When Ba5Sr4 (I4/mmm) is calculated with PET-MAD-S 1.6 (machine-learned potential), the lowest zone-center optical phonon frequency (negative if imaginary) is 19.40 cm-1.
We ran MACE-MPA-0 (machine-learned potential) on CoPt2Cu2 (R-3m) and found that its lowest zone-center optical phonon frequency (negative if imaginary) is 52.38 cm-1.